First-principles data

PBEsol on r2SCAN+rVV10 geometries gives a slab model of the monoclinic Hf₀.₅Zr₀.₅O₂ (-111) surface (P21/c, free-standing, 6 cation layers) (Hf and Zr in alternate planes, bare, doped with 2 La for Hf and 1 O vacancy per 44 Å² cell, dopants in the second cation layer) (remark: the same calculation in r2SCAN+rVV10 missed its lab check; includes a move of the O vacancy to the surface) a relative energy of La at this site vs. the film center (negative if more stable here) of -0.365 eV per La.

r2SCAN+rVV10 predicts that an isolated slab with 6 metal-atom layers built from bulk P42/nmc HfO₂ in the (101) orientation (indexed on a 3.6 × 3.6 × 5.2 Å cell, 1×2 cell, bare, doped with 2 La for Hf and 1 O vacancy per 89 Å² cell, dopants in the second cation layer) (remark: this method missed its lab check; the doped film is only metastable; the doped film is only metastable with the dopants in the middle) has a relative energy of La at this site vs. the film center (negative if more stable here) of -0.643 eV per La.